First-principles data

| compound | system | theory | remark | E_stored (relaxed defect configuration) [eV] |
|---|---|---|---|---|
| disilicon dinitride oxide | struck N lattice atom, sinoite (c < b < a), bonded to 3 Si, 200-atom model, 0 K, kick ~3° from [-100], 76° from aiming at a bonded neighbour, trajectory line 0.2 Å from the N atom 3.9 Å ahead, 18.8 eV knock-on, one trajectory | HSE06 on r2SCAN geometries | not checked against measurements | 8.28 |